DFT results

compound; space group; system; functional; result
N1 Ti1 Zr2; Immm; (105) surface plane; r2SCAN; work function Φ 3.18 eV
WReAl2Ge2; P4mm; -; LDA; bulk modulus B 201 GPa
Cu1 H5 La1 Na1; Ama2; -; HSE06; "computed minimum vertical gap between the valence and conduction bands 1.52 eV; computed E_gap with SO coupling 1.52 eV"
Ba1 Co3 O6; Cmcm; -; r2SCAN+rVV10; atomic volume 12.5 Å^3/atom